With r2SCAN meta-GGA, we obtain for Co₆Sn₅B₂ [P6̄2m] an avg. Bader charge (Co) of -0.26 e, an avg. Bader charge (Sn) of 0.42 e and an avg. Bader charge (B) of -0.26 e.
With r2SCAN meta-GGA, we obtain for Mg6NiCu5 [Immm] a Ni 3d projected DOS at the Fermi level (states/eV per Ni atom) of 0.58 and a Cu 3d projected DOS at the Fermi level (states/eV per Cu atom) of 0.059.
Calculations on La₄TiSn₈ [Pmm2] with r2SCAN meta-GGA yield a ΔE_f of -0.65 eV/atom.
Calculations on Nb₅Rh₄Ir [P4/mmm] with r2SCAN meta-GGA yield a mean atomic volume of 15.7 Å³/atom.
With r2SCAN meta-GGA, we obtain for HfNi₁₄Ga [P4/mmm] a net spin moment of 0.46 μ_B/atom.
Calculations on TiV₂Co₉ [P4/mmm] with r2SCAN meta-GGA yield an unscreened intraband plasma energy of 3.92 eV, a minimum unscreened plasma energy over polarizations of 3.49 eV, an energy of the lowest-lying plasmon of 12.03 eV, a solar-weighted absorptance of an optically thick sample of 36 %, a fraction of daylight transmitted by a 10-nm-thick film of 10 % and a bandwidth of hyperbolic dispersion of 0.00 eV.
With r2SCAN meta-GGA, we obtain for MgCr₂V₂S₈ [Imm2] a net spin moment of 0.62 μ_B/atom.
Calculations on YBe₂B₄O₈(BO₃) [Pna2₁] with r2SCAN shifted to the HSE06 gap yield a n_∞ of 1.63, a high-frequency relative permittivity of 2.67, a real part of the complex refractive index at 589 nm of 1.64, a long-wavelength birefringence of 0.016, a birefringence value (Δn) at λ = 589 nm of 0.017 and a V-number of 79.
With r2SCAN meta-GGA, we obtain for LaFeRhP₂ [I4̄m2] a principal EFG component V_zz at the Rh site of 3.28 ×10²¹ V/m², an EFG asymmetry parameter η at the Rh site of 0.23, a principal EFG component V_zz at the P site of 2.13 ×10²¹ V/m² and an EFG asymmetry parameter η at the P site of 0.55.
With r2SCAN+rVV10 shifted to the HSE06 gap, we obtain for CH₄LiN₃ [P2₁/c] a principal refractive index at 589 nm (16° from a) of 1.67, a n_b(589 nm) of 1.70 and a n(589 nm) at 29° from c of 1.79.
With r2SCAN meta-GGA, we obtain for BaMnAgAs₂ [I4̄m2] a perceptual lightness L* of 64, an a* of -4, a colour coordinate b* of -3 and a chroma C* of 5.
Calculations on Ti6Bi2As [P-62m] with r2SCAN meta-GGA yield a density of states at the Fermi level with spin-orbit coupling of 0.85 per eV per atom.
Calculations on Cu₃Ag [P4/nmm] with r2SCAN meta-GGA yield a volume-normalized absorption cross section of a small nanosphere in water (400–700 nm) of 30 μm²/μm³ and a volume-normalized absorption cross section of a small nanosphere in water (700–1350 nm) of 0.90 μm²/μm³.
With r2SCAN meta-GGA, we obtain for ScSnO₂F [P4mm] an effective mass of electrons of 0.38 mₑ.
Calculations on Y₂NbC₂ [C2/c] with r2SCAN meta-GGA yield a mean Bader basin volume V_Bader of Y of 16.7 Å³, a mean Bader basin volume V_Bader of Nb of 20.3 Å³ and a mean Bader basin volume V_Bader of C of 16.8 Å³.
Calculations on K₂WCl₂F₄ [C2/m] with r2SCAN+U yield a potassium 3p occupation number per atom of 6.0, a K 3p-band center vs. VBM (occupied states) of -12.49 eV, a tungsten 5d occupation number per atom of 3.4, a W 5d-band center vs. VBM (occupied states) of -3.72 eV, a chlorine 3p occupation number per atom of 5.6 and a Cl 3p-band center vs. VBM (occupied states) of -2.67 eV.
With r2SCAN meta-GGA, we obtain for HfMn₆Sn₆ [P6/mmm] a density of states at the Fermi level with spin-orbit coupling of 0.77 per eV per atom.
Calculations on Ca₃PdSn₃Ge₂ [P6̄2m] with r2SCAN meta-GGA yield a shortest Pd–Sn distance of 2.86 Å, a shortest Sn–Ge distance of 2.88 Å and a shortest Ca–Pd distance of 3.06 Å.
With r2SCAN meta-GGA, we obtain for KTlGeF₆ [P312] an E above hull of 57 meV per atom, an energy of cohesion of 4.02 eV/atom, a crystallographic density D_x of 4.25 g/cm³ and a ΔE_f with SOC of -2.651 eV/atom.
Calculations on La₁₅Mg₄In [P4/mmm] with r2SCAN meta-GGA yield an ε′(633 nm) of -17 and a dielectric loss factor ε″ at 633 nm wavelength of 22.
With r2SCAN+rVV10, we obtain for GeS [I4/m] a bulk elastic modulus of 22 GPa. As measured, GeS (alpha-SnS type, Pnma) has a bulk modulus of 40.7 GPa.
Calculations on RbKRe2O8 [C2/m] with r2SCAN meta-GGA yield an oxygen 2p occupation number per atom of 4.7 and an O 2p-band center vs. VBM (occupied states) of -1.61 eV.
With r2SCAN + spin-orbit coupling, we obtain for Zr₄Co₃Ni [Pmm2] a Ni orbital magnetic moment (spin quantization axis along a) of 0.006 μ_B and a m_L(Ni) with spins along the c direction of 0.004 μ_B.
With r2SCAN+rVV10, we obtain for ThPuCl₆ [R3̄] a mean atomic volume of 30.6 Å³/atom.